DFT results

rhombohedral GeSi8C (R3m, No. 160); HSE06 hybrid DFT (remark: without LO-TO splitting); highest zone-center phonon: 757 cm⁻¹